Calculations on Ag$_3$NbTe$_4$ (P$\bar{4}$3m) (for T = 600 K) with r2SCAN+rVV10 yield a cubic force at classical thermal amplitudes (% of harmonic) of 29, a four-phonon scattering as a percentage of all scattering of heat-carrying phonons of 42 and a percentage of κ$_{lat}$ carried by phonon coherences of 7.
With r²SCAN, we obtain for BaCu$_2$SiSeS$_3$ (P1) (for T = 300 K) a cubic force at classical thermal amplitudes (% of harmonic) of 21, a four-phonon scattering as a percentage of all scattering of heat-carrying phonons of 17 and a percentage of κ$_{lat}$ carried by phonon coherences of 19.